ZrRuRhGa (space group F-43m), (110) surface, 11.0 Å film / rev-vdW-DF2 (remark: doubtful: it includes the strain energy of another functional's geometry) / γ_surf: 2.2 J/m^2
VRu2Zn (space group Fm-3m), (110) surface, 6.3 Å film / r2SCAN+SOC (remark: doubtful: it includes the strain energy of another functional's geometry) / γ_surf: 2.4 J/m^2
WMo3Ru4 (space group P-6m2), (11-20) surface, 6.9 Å film / AM05 (remark: doubtful: it includes the strain energy of another functional's geometry) / γ_surf: 3.2 J/m^2
(1 0 0) TaWN surface (space group P4/nmm, no. 129), film 7.7 angstroms in thickness / rev-vdW-DF2 (remark: doubtful: it includes the strain energy of another functional's geometry) / γ_surf: 3.8 J/m^2